When CuAgK2F6 [P21/c] is calculated with r²SCAN, the density is 4.15 g/cm³, the energy above competing phases is -26 meV/atom and the cohesive energy is 3.62 eV/atom.
We ran r²SCAN on FeCoP [P4/nmm] and found that its density is 7.20 g/cm³, its energy above competing phases is 48 meV/atom, its cohesive energy is 4.64 eV/atom and its states at Fermi level is 0.37 per eV per atom.
When SnMgLi2 [Fm-3m] is calculated with GGA-PBE, the density is 3.49 g/cm³, the energy above competing phases is 21 meV/atom, the cohesive energy is 2.31 eV/atom and the states at Fermi level is 0.23 per eV per atom.
When FeCuCs3O4 [C2/c] is calculated with r²SCAN, the density is 5.22 g/cm³ and the cohesive energy is 3.85 eV/atom.
We ran GGA-PBEsol on CaLiC2N [C2/m] and found that its density is 2.29 g/cm³.
When Mn2RuO6 [P42/mnm] is calculated with r2SCAN+U, the density is 5.75 g/cm³, the energy above competing phases is -12 meV/atom and the states at Fermi level is 0.16 per eV per atom.
When TlMgScS3 [P2/m] is calculated with r2SCAN+rVV10, the density is 4.83 g/cm³ and the cohesive energy is 4.53 eV/atom.
We ran r2SCAN+rVV10 on CuTe2I [P21/c] and found that its density is 5.90 g/cm³, its energy above competing phases is -24 meV/atom and its cohesive energy is 2.79 eV/atom.
We ran GGA-PBE on quaternary Heusler SnNiCoMn and found that its density is 8.77 g/cm³, its energy above competing phases is 57 meV/atom, its cohesive energy is 4.30 eV/atom and its states at Fermi level is 0.97 per eV per atom.
We ran r2SCAN+rVV10 on spinel MgSc2Se4 [Fd-3m] and found that its density is 4.14 g/cm³, its energy above competing phases is 1 meV/atom and its cohesive energy is 4.84 eV/atom.
We ran r2SCAN+rVV10 on CrRbS2 [R-3m] and found that its density is 3.93 g/cm³, its energy above competing phases is -37 meV/atom and its cohesive energy is 3.92 eV/atom.
When Na2FeO5P [Pbcn] is calculated with r²SCAN, the density is 3.33 g/cm³ and the cohesive energy is 4.90 eV/atom.
When RbCsCl [R3m] is calculated with r2SCAN+rVV10, the density is 2.46 g/cm³, the cohesive energy is 2.45 eV/atom and the states at Fermi level is 0.33 per eV per atom.
When TlAlTi2O6 [C2/m] is calculated with r2SCAN+rVV10, the density is 5.39 g/cm³ and the cohesive energy is 6.28 eV/atom.
When CsS3 (P-1) is measured, the density is 3.076 g/cm³ (triclinic). When CsS3 [P-1] is calculated with r2SCAN+rVV10, the density is 3.15 g/cm³, the energy above competing phases is -6 meV/atom and the cohesive energy is 3.19 eV/atom.
We ran r²SCAN on NdIrSi3 [I4mm] and found that its density is 7.89 g/cm³, its energy above competing phases is -39 meV/atom and its states at Fermi level is 0.27 per eV per atom.
When Pt2YSi2 [I4/mmm] is calculated with r²SCAN, the density is 10.39 g/cm³, the cohesive energy is 6.06 eV/atom and the states at Fermi level is 0.54 per eV per atom.
We ran r2SCAN+rVV10 on Mg3LuTlS5 [P21/m] and found that its density is 5.00 g/cm³, its energy above competing phases is 33 meV/atom and its cohesive energy is 4.44 eV/atom.
We ran r²SCAN on glaserite-type Mo2NaCs3O8 and found that its density is 4.30 g/cm³, its energy above competing phases is 4 meV/atom and its cohesive energy is 4.92 eV/atom.
We ran r2SCAN+rVV10 on Li2SiTeO6 [Pnn2] and found that its density is 4.79 g/cm³, its energy above competing phases is 30 meV/atom and its cohesive energy is 4.86 eV/atom.
We ran r²SCAN on Ba2TlIn [Fm-3m] and found that its density is 6.35 g/cm³, its energy above competing phases is 39 meV/atom, its cohesive energy is 2.66 eV/atom and its states at Fermi level is 0.74 per eV per atom.
When Yb2Ca2Sb2O [I4/mmm] is calculated with r2SCAN+rVV10, the density is 6.61 g/cm³, the cohesive energy is 4.31 eV/atom and the states at Fermi level is 0.123 per eV per atom.
When HgTiB [P-3m1] is calculated with GGA-PBE, the density is 9.97 g/cm³, the energy above competing phases is 16 meV/atom, the cohesive energy is 4.45 eV/atom and the states at Fermi level is 0.25 per eV per atom.
When CeTi2O6 [C2/m] is calculated with GGA-PBE, the density is 4.82 g/cm³, the energy above competing phases is 4 meV/atom and the cohesive energy is 6.92 eV/atom.
When YSbF8 [P2/m] is calculated with GGA-PBE, the density is 2.65 g/cm³, the energy above competing phases is 10 meV/atom and the cohesive energy is 4.57 eV/atom.
When GaGdF6 [R-3] is calculated with r²SCAN, the density is 4.70 g/cm³, the energy above competing phases is 56 meV/atom and the cohesive energy is 5.12 eV/atom.
As measured, LiNbO3 (trigonal 3m, R3c) has a density of 4.64 g/cm³ (single crystal). When lithium niobate (LiNbO3) [Pnma] is calculated with GGA-PBE, the density is 4.31 g/cm³ and the cohesive energy is 6.02 eV/atom.
We ran BEEF-vdW on ZnCa2Ge [P21/m] and found that its density is 3.50 g/cm³ and its states at Fermi level is 0.09 per eV per atom.
When AgCl6 [R-3] is calculated with GGA-PBE, the density is 1.56 g/cm³, the energy above competing phases is 137 meV/atom, the cohesive energy is 1.61 eV/atom and the states at Fermi level is 0.39 per eV per atom.
When Fe4Ni9O15 [P3] is calculated with r2SCAN+U, the density is 6.09 g/cm³.
As measured, PbSe (Fm-3m) has a cohesive energy of 523 kJ/mol (heats of formation). As measured, PbSe (rock salt, Fm-3m) has a density of 8.3 g/cm³ (300 K). When lead selenide (PbSe) [P63/mmc] is calculated with r2SCAN+rVV10, the density is 6.72 g/cm³, the energy above competing phases is 158 meV/atom and the cohesive energy is 3.41 eV/atom.
When β-vanadyl phosphate is calculated with r2SCAN+U, the density is 3.23 g/cm³ and the energy above competing phases is -64 meV/atom.